Calculated properties

Compound	Space group	System	Method	Surface energy [J/m2]
Ni7PtSi8	P-1	(010) surface, spin-unpolarized	DFT-r2SCAN	1.9
CsS4SiTm	P212121	(010) surface	DFT-r2SCAN	0.3
NYZr3	Pm-3m	(100) surface	DFT-r2SCAN	1.3
AsNb5Si2	I4/mcm	(102) surface	DFT-r2SCAN	2.2